DFT results

Calculations on a neutral Sc antisite on the vanadium site (Sc$_{\mathrm{V}}$) in rhombohedral Cr$_2$VScO$_6$ in R3 (40-atom host supercell) with PBEsol yield a density of states within about 0.4 eV of the Fermi level of 0.321 states/eV per atom, a spin polarisation near the Fermi level of -69.15 %, a net spin moment of the cell of 18 μB and a largest spin moment on one atom of 2.356 μB. Calculations on an Ag-on-Cu substitution (Ag$_{\mathrm{Cu}}$) in cubic CuIrBa$_2$O$_6$ in Fm$\bar{3}$m (1 out of 4) with vdW-DF2 yield a density of states within about 0.4 eV of the Fermi level of 0.688 states/eV per atom, a spin polarisation near the Fermi level of 8.63 %, a net spin moment of the cell of 10.45 μB and a largest spin moment on one atom of 1.300 μB. With LDA, we obtain for tetragonal In$_5$Co in I4/mcm a density of states within about 0.4 eV of the Fermi level of 0.510 states/eV per atom. With r²SCAN+rVV10, we obtain for hexagonal Zn$_2$CoLa$_6$ in P$\bar{6}$2m a density of states within about 0.4 eV of the Fermi level of 1.149 states/eV per atom. With HSE06, we obtain for a neutral Mn vacancy in Nb2CrMn in P4/mmm (32-atom cell) a density of states within about 0.4 eV of the Fermi level of 0.603 states/eV per atom. Calculations on a Pb-on-Al substitution (Pb$_{\mathrm{Al}}$) in tetragonal AlBa$_3$O$_5$ in I4/mcm (1 out of 8) with optB86b-vdW yield a density of states within about 0.4 eV of the Fermi level of 0.802 states/eV per atom. Calculations on Al substituting for Pt in LuPtAs in P63/mmc (1 in 12) with HSE06 yield a density of states within about 0.4 eV of the Fermi level of 0.200 states/eV per atom. With PBEsol, we obtain for orthorhombic NiPtFeMn in Imm2 a density of states within about 0.4 eV of the Fermi level of 1.298 states/eV per atom and a largest spin moment on one atom of 2.712 μB.